DFT results

r2SCAN+rVV10 gives SrCaTeSe [R3m] a formation energy of -2.1 eV/atom.
r2SCAN+U predicts that CdNiSi₂O₆ [C2/c] has a formation energy of -2.4 eV/atom.
r²SCAN predicts that Hf₂V₄Al₃C₃ [C2/c] has a density of 7.21 g/cm³, an energy above competing phases of -28 meV/atom, a cohesive energy of 6.12 eV/atom and a states at Fermi level of 0.50 per eV per atom.
r²SCAN predicts that NaTa7Nb2C9 [P2/m] has a volume of 12 Å³/atom.
r²SCAN predicts that VCrB8 [Pmmm] has a formation energy of -0.3 eV/atom.
a hydrogen-like model (on r2SCAN's band mass) gives a missing phosphorus atom in AgGeSiP₃ [Cm] (remark: a hydrogen-like estimate) a defect's acceptor level by HSE06, above the valence-band top of 0.04 eV and a distance of the anion vacancy's deepest level from a band edge, by HSE06 of 0.04 eV.
r2SCAN+rVV10 predicts that Li4Al4AsSe6Br [F-43m] has a volume of 23 Å³/atom.
r²SCAN predicts that Tl₂TaO₄ [I4/mmm] (remark: the magnetic order is undecided) has a largest atomic moment of 0.10 μB, a magnetisation of 0.03 T, a size of the spin polarisation at Fermi level of 5 % and a lead of parallel spins over the best other order of 1 meV per magnetic atom.
r²SCAN predicts that NaYP₂S₆ [P-1] has a shear modulus of 17 GPa and a Young's modulus of 42 GPa.
r²SCAN gives Nb₆Si₅ [Ccce] a magnetic moment of 0.0 μB/atom.
r2SCAN+rVV10 gives HgB₄As₄S [I-4] a bulk modulus of 108 GPa.
r2SCAN+rVV10 predicts that the (01-12) surface of LiNbF6 [R-3] has a semilocal ionisation energy of 10.88 eV and a semilocal electron affinity of 4.76 eV.